Simulation summary

Task: estimate the result of a mean-field microkinetic model on rev-vdW-DF2 (worse than guessing on published processes) for thermal ALD of Ir on Ir(111) from Ir(CH2CHCH2)3, then O2, then H2 (doses: 10 Pa for 2 s then 100 Pa for 10 s then 100 Pa for 10 s, with 5 s purges) (remark: this model missed its lab check; the precursor already loosens a ligand as it lands; the model has no sink for the precursor's carbon, so any that stays limits growth; self-limited growth; not yet steady).
Answer: net Ir growth per cycle at 100 °C 0.93 atoms/nm²